DFT results

1. Mn2ZrLiSe6 (P-3m1), neutral Li-on-Mn antisite (LiMn), supercell of 30 atoms: rVV10 electronic density of states near the Fermi level (within about 0.4 eV) 0.457 states/eV per atom, spin polarization around the Fermi energy 2.67 %, net magnetic moment of the simulation cell (spin only) 13.96 μ_B, maximum atom-resolved spin moment 3.007 μ_B
2. (100) anti-K2NiF4-type K4OBr2 surface, slab thickness = 7.7 Å: r2SCAN+D4 E_vac − E_CBM 1.3 eV
3. Cu4NiPt4, (001) slab, thickness ≈ 7 Å, indices referred to the ordered cell: hybrid DFT (HSE06) calculated VBM–CBM gap 0.0 eV
4. In3Pd2Sr2 (C2/m): DFT-PBEsol calculated VBM–CBM gap 0.0 eV